GaN, O_N-V_Ga associate, charge +1, spin 3/2, about Cs symmetry, nucleus: Ga with 4 N at 1.93 to 1.95 Å, 1.93 Å from the atom with the most spin by HSE06 hybrid DFT (remark: a state with opposed spins is lower; the ground state is unsure; the isotropic part lacks core polarization) → Fermi contact term for ⁶⁹Ga -33.5 MHz, axial hyperfine coupling constant b of ⁶⁹Ga (with A∥ = a + 2b) 0.25 MHz
InGaZnO4 (P2/m), Sn on In's site next to a vacancy of Zn, Ga and Zn ordered in rows, charge 0, spin 1/2, on the In site with 6 O at a mean 2.19 Å, about C1 symmetry, nucleus: Ga with 4 O at 1.82 to 1.89 Å, 2.41 Å from the atom with the most spin by r2SCAN on HSE06 geometries (remark: this charge is never the stable one; the isotropic part lacks core polarization; in a test radical the isotropic part was over 25% off the all-electron value) → Fermi contact term for ⁶⁹Ga -54.3 MHz, axial hyperfine coupling constant b of ⁶⁹Ga (with A∥ = a + 2b) 0.96 MHz
AsGa, V_Ga, charge -2, spin 1/2, about C3v symmetry, nucleus: Ga with 4 As at 2.43 to 2.48 Å, 4.61 Å from the atom with the most spin, mean of 6 alike by DD-PBE0 on HSE06 geometries (remark: sensitive to the k-mesh; rough, as it's sensitive to the k-mesh; the isotropic part lacks core polarization) → Fermi contact term for ⁶⁹Ga -7.15 MHz, axial hyperfine coupling constant b of ⁶⁹Ga (with A∥ = a + 2b) -0.15 MHz
β-Ga2O3 (C2/m), N_O, charge 0, spin 1/2, on the O site with 3 Ga at a mean 1.87 Å, about Cs symmetry, nucleus: Ga with 6 O at 1.94 to 2.09 Å, 3.47 Å from the atom with the most spin by r2SCAN on HSE06 geometries (remark: the isotropic part lacks core polarization; in a test radical the isotropic part was over 25% off the all-electron value) → Fermi contact term for ⁶⁹Ga -5.83 MHz, axial hyperfine coupling constant b of ⁶⁹Ga (with A∥ = a + 2b) 0.37 MHz